r²SCAN molecular dynamics predicts that the recoil ejection of HfF from the surface of fluorinated monoclinic HfO2(001), 7.6 nm⁻² bridging F, then 0.9 nm⁻² O swapped for 2 F each (kick along the outward normal to the group HfF as a whole with ligands that it shared with its neighbours, which has 5 Hf-O, 1 Hf-F and 1 F-Hf bonds to the surface and whose Hf lies 2.23 Å below the highest atom, 1.06 nm² cell at 0 K) (remark: not checked against measurements; may be off, as the trajectory didn't conserve energy well; it passes close to another atom; a weaker kick sends it skimming sideways, and might free it in the end; the threshold for a recoil of one of its atoms alone could be quite different) has a threshold recoil energy for ejection of Hf as HfF2O of 25.8 eV.